transition-state theory on HSE06-D3(BJ)//r2SCAN+rVV10 predicts that Mo(CO)6 adsorbed on a full inhibitor layer of butanoic acid (bound by nPrCOOH + NH2* → C4H7O2* + NH3; 4.3 per nm²), less one molecule per cell, on a-Si3N4 surface bearing 4.3 NH2 groups and 4.3 NH groups per nm² (1.16 nm² supercell) (remark: not checked against measurements; one patch of a glass that a learned potential made; the slab has a lower form; with estimated vibrations) has an Arrhenius desorption activation energy of the intact molecule at 250 °C of 0.55 eV, a log10 of the rate constant for non-dissociative desorption in s⁻¹ at 150 °C of 9.9, a log10 of the rate constant for non-dissociative desorption in s⁻¹ at 250 °C of 11.1 and a log10 of the rate constant for non-dissociative desorption in s⁻¹ at 350 °C of 12.0. transition-state theory on ωB97M-V//r2SCAN+rVV10 gives HfCl4 adsorbed on amorphous SiO2 surface with a Si-CH3 density of 4.1 nm⁻² (1.45 nm² supercell) (remark: not checked against measurements; one patch of a glass that a learned potential made; the slab may have a lower form) an Arrhenius desorption activation energy of the intact molecule at 250 °C of 0.97 eV, a log10 of the rate constant for non-dissociative desorption in s⁻¹ at 150 °C of 5.2, a log10 of the rate constant for non-dissociative desorption in s⁻¹ at 250 °C of 7.4, a log10 of the rate constant for non-dissociative desorption in s⁻¹ at 350 °C of 8.9 and a log10 of the rate constant for non-dissociative desorption in s⁻¹ at 450 °C of 10.0. transition-state theory on optB88-vdW//r2SCAN+rVV10 gives (cyclopentadienyl)trimethoxohafnium adsorbed on a full inhibitor layer of (dimethylamino)trimethylsilane (bound by SiMe3(NMe2) → SiC5H14N* + ½ H2; 2.0 per nm²) on bare W(110) (1.48 nm² cell) (remark: not checked against measurements; with estimated vibrations) an Arrhenius desorption activation energy of the intact molecule at 250 °C of 0.80 eV, a log10 of the rate constant for non-dissociative desorption in s⁻¹ at 150 °C of 8.8, a log10 of the rate constant for non-dissociative desorption in s⁻¹ at 250 °C of 10.6 and a log10 of the rate constant for non-dissociative desorption in s⁻¹ at 350 °C of 11.9.